{"compound": "Zn_W in a-WSi2", "system": "mean over sites", "method": "PBEsol on r²SCAN geometries", "remark": "not checked against measurements; a learned potential made the glass; some hops differ from the host atom's; only 2 sites gave a value; sites were chosen for an easy hop of the host's atom", "dopant–vacancy pair binding energy, adjacent W vacancy, positive if attractive [eV]": 0.09, "Q − Q_self for the vacancy hop, with W as the self-diffusing atom (barrier difference less binding) [eV]": -1.46}
{"compound": "hydrolytic Si–F scission in Si(OH)3-F by H3O⁺ under acidic aqueous conditions", "system": "4 further explicit waters, etchant at 1 mol/L, associative path", "method": "r²SCAN-D4/SMD//B3LYP-D4", "remark": "this method missed its lab check; probably too high, as the hydronium must stay beside the bond", "Gibbs free energy of association of the separated reactants into the reactant complex at 25 °C [kJ/mol]": 13.6, "G_rel of the 1st TS (forming Si–O bond, 25 °C, zero at separated reactants) [kJ/mol]": 44.5, "G_rel of the intermediate (adduct, 25 °C, separated reactants as reference) [kJ/mol]": 38.4, "ΔG(TS2, Si–F cleavage + 3 H transfers) vs. separated reactants at 25 °C [kJ/mol]": 79.3, "Gibbs free energy of the product complex relative to the separated reactants at 25 °C [kJ/mol]": 40.1}
{"compound": "H at an interstitial site in amorphous In-Si-Zn oxide (In:Si:Zn = 3:1:2 at. ratio)", "system": "145-atom sample no. 5, Fermi level at the conduction band minimum, against ½H2", "method": "HSE06 (relaxed in HSE06)", "remark": "a learned potential made the glass; not checked against measurements; includes a lasting rearrangement of the glass", "ΔEf of OH adjacent to two trapped electrons at its lowest-energy site (q = -1) [eV]": -0.44}
{"compound": "CMo", "space_group": "#187", "system": "Li impurity, rich limits set by the pure elements or spontaneous vacancies, ignoring other compounds", "method": "optB86b-vdW on r²SCAN geometries", "remark": "not checked against measurements", "equilibrium interstitial diffusion activation energy Q in the Mo-rich limit, measured from its lowest-energy site [eV]": 3.68, "equilibrium interstitial diffusion activation energy Q in the C-rich limit, measured from its lowest-energy site [eV]": 3.68}
{"compound": "α-Al2O3", "space_group": "R-3c", "system": "C on Al's site next to Zn on Al's site, charge -1, spin 1/2, about C1 symmetry, nucleus: Al with 6 O at 1.75 to 2.12 Å, 3.09 Å from the atom with the most spin", "method": "DD-PBE0 on HSE06 geometries", "∫(ρ↑ − ρ↓) dV over the atom's Voronoi cell [electrons]": 0.007}
{"compound": "amorphous In2O3", "system": "O atom (bonded to 4 In; 3.97 Å from the defect) at interstitial H (charge +1; as a hydroxyl; nearest metals In at 2.6 Å, In at 2.7 Å, In at 2.7 Å, In at 2.9 Å and In at 2.9 Å)", "method": "r²SCAN", "remark": "such values missed their lab check; a learned potential made the glass", "NQCC C_Q for ¹⁷O [MHz]": -1.17, "electric field gradient asymmetry parameter": 0.85}
{"compound": "Nb atom dissolved interstitially in amorphous Zr41Si11N48", "system": "relaxed from the largest voids, mean over sites", "method": "PBEsol on r²SCAN geometries", "remark": "not checked against measurements; a learned potential made the glass; an estimate, as the glass settled further at some sites; the glass settled further at some sites", "incorporation energy with respect to bulk Nb [eV]": -0.10}
{"compound": "the reaction CH3CH(CH3)OH* → CH3C(CH3)OH* + H* on Mo(110) precovered with 10.7 CO per nm²", "system": "1.12 nm² cell", "method": "harmonic transition-state theory on RPBE//rev-vdW-DF2", "remark": "the barrier may be too high, as the path starts above the reactants' lowest state; the layer rearranges into a higher form than its reference, and a lower one may exist; the barrier may be too low, as DFT didn't follow the whole path; may be too fast, as any rise to the separated fragments isn't counted", "log10 of the reactive uptake coefficient at 300 °C, excluding site blocking by the layer": -31.0}
{"compound": "the gas-phase dissociative electron attachment e⁻ + P(NH2)(NHtBu)2 → P(NH2)(NHtBu)⁻ + NHtBu", "method": "B2GP-PLYP-D3(BJ)//ωB97X-D3(BJ)", "remark": "not checked against measurements", "reaction threshold energy from thermochemistry at 0 K [eV]": 2.79}
{"compound": "β-Si3N4(0001) surface with 6.0 NH2 groups and 6.0 NH groups per nm²", "system": "etch step (*N)2(*NH)Si(OH) + H2O(g) + NH3(g) → (*N)(*NH)Si(OH)2 + *NH + NH3(g) (H2O breaking the Si-N back bond (to *N), with NH3 as the proton's relay), 1.50 nm² cell", "method": "rev-vdW-DF2//r²SCAN+rVV10", "remark": "not checked against measurements", "pre-reaction coadsorption energy of the two molecules (negative values indicate binding) [eV]": -0.91, "ΔE (separated reactants → separated products) [eV]": 1.03, "reaction energy ΔE at the most favourable site found (isolated reactants to isolated products) [eV]": 0.14, "ΔE_rxn from isolated reactants to adsorbed products (before desorption) [eV]": 0.75}
{"compound": "HfZrO4", "space_group": "Pc", "system": "Cr on Hf's site, net spin 1 μB at charge +1 and 2 μB at charge 0", "method": "DD-r²SCAN", "generalized coordinate change ΔQ, charge states +1/0 [amu^½ Å]": 3.15, "maximum atomic displacement between charge states +1 and 0 [angstrom]": 0.30}
{"compound": "wurtzite GaN", "space_group": "P63mc", "system": "Be on Ga's site, charge 0, spin 1/2, about C3v symmetry, nucleus: Be with 3 N at 1.71 Å, part of the defect, 2.65 Å from the atom with the most spin", "method": "HSE", "⁹Be hyperfine tensor principal value of least absolute size [MHz]": 0.26, "⁹Be hyperfine eigenvalue with the intermediate magnitude [MHz]": 1.96, "⁹Be hyperfine tensor principal value of greatest absolute size [MHz]": 1.96}